Computed values

Sr2NH [Fd-3m] by vdW-DF3-opt2 -> ΔHf -0.80 eV atom⁻¹
KICl₂ [R3̄m] by DFT-HSE06 -> computed widest band gap in the vicinity of the Fermi level 3.147 eV, computed energy gap between occupied and unoccupied states 3.147 eV
InAu₂Mg₃ [Pmc2₁], (110)-oriented surface, 7.9 Å slab by TM (remark: doubtful: it includes the strain energy of another functional's geometry) -> surface formation energy 1.22 J m-2
G-phase Al₁₆Ni₇Ti₆, substitutional iron impurity at the nickel site (site 1 of 2), site fraction 1/7 by DFT-r2SCAN -> DOS near EF (about ±0.4 eV) 0.458 states/eV per atom
Cu₈Pt₂Rh [C2/m], (001)-oriented surface, 11.1 Å slab by DFT-HSE06 (remark: doubtful: it includes the strain energy of another functional's geometry) -> surface formation energy 1.74 J m-2
ZnCaO₂ [Pnma], (001)-oriented surface, 10.7 Å slab by HISS (remark: doubtful: it includes the strain energy of another functional's geometry) -> surface formation energy 1.29 J m-2
CrMnYSi₂ [I4̄m2], substitutional lanthanum impurity at the yttrium site, site fraction 1/5 by PBEsol+DMFT -> largest local d moment surviving at long times in the paramagnet 2.085 Bohr magnetons, largest equal-time local magnetic moment of any d shell 2.702 Bohr magnetons
URbO₃ [Pm3̄m], substitutional cesium impurity at the rubidium site, site fraction 1/7 by DFT-PBEsol -> a 4.317 Å, mean dopant–neighbour distance over the 12 closest atoms 3.082 Å, ΔV/V (per-atom volumes) 0.467 %